First-principles data

Calculations on the (110) surface of Al8SbAs7 (F-43m) with the study of adsorption in HSE06+D4 (starting from r2SCAN's structures) yield a ΔE_O* (HSE06+D4) of -0.17 eV, a ΔE_S* (HSE06+D4) of -0.43 eV and an E_ads(O) − E_ads(S) (HSE06+D4) of 0.264 eV.
Calculations on the (011) surface of PbBi3O7 (C2221) with DFT-r2SCAN yield a γ_surf of 0.34 J m⁻².
With RPBE, we obtain for Ag5Pd3(10-11) (R-3m, rhombohedral) an Ead of O using RPBE of 1.72 eV.
With DFT-r2SCAN, we obtain for Pd4YCa3 (P4/mmm, tetragonal) a shear elastic modulus of 28 GPa and a modulus of elasticity in tension of 74 GPa.
Calculations on AgSr2Ge2 (C2/m, monoclinic) with DFT-r2SCAN yield a ρ of 5.32 g/cm3, an energy relative to competing phases of 12 meV atom⁻¹, a cohesive energy of 3.43 eV per atom and a DOS(EF) of 0.41 per eV per atom.
Calculations on F(i) in Sn4Pd3 (C2/m, monoclinic) with DFT-r2SCAN yield a F binding energy (one added atom) of 2.44 eV, a relaxation volume Ω_rel of an interstitial fluorine atom of 14.0 Å3 and a M_tot(host cell + one F atom) − M_tot(host cell) of 0.00 Bohr magnetons.
Calculations on Mo2W(001) (Fmmm, orthorhombic) with RPBE (remark: on (001), next to Mo) yield a RPBE energy barrier for CO dissociation from the molecularly adsorbed state of 1.06 eV, a RPBE energy of the CO dissociation transition state relative to the gas-phase molecule and clean surface of -0.47 eV and a final-state energy EFS for CO dissociation (adjacent fragments, RPBE) of -2.12 eV.
With DFT-r2SCAN, we obtain for the (331) surface of Pt2In2O7 (Fd-3m) (remark: may be polar) a γ_surf of 1.98 J m⁻².